DFT results

With ωB97X-D3(BJ), we obtain for gaseous CuI2⁻ (singlet, anion of: copper diiodide) a center–ligand internuclear distance R(Cu–I) of 2.436 Å and an I–Cu–I angle of 180 °.